Calculated properties

We ran r2SCAN on r2SCAN+rVV10 geometries on a surface Zr atom (bonded to 6 O and H; 1.4 Å below the adsorbate-free surface's top heavy atom; one of 3 alike) beside intact adsorbed Si2H6 on bare monoclinic ZrO2(-111) (coverage 0.75 per nm²) (remark: at best metastable, as a reacted form is lower) and found that its ground-state QTAIM charge of Zr is 2.61 e and its spread of initial-state Zr 3d5/2 binding-energy shifts over like sites (maximum minus minimum) is 0.24 eV. When the (W_Hf + Ga_Hf) complex in ordered Hf0.5Zr0.5O2 (Pc) (polar orthorhombic phase, alternating Hf/Zr (001) layers, charge state +1) is calculated with r2SCAN, the Bader charge on a single Zr atom at 5.0 Å from the defect centre is 2.69 e.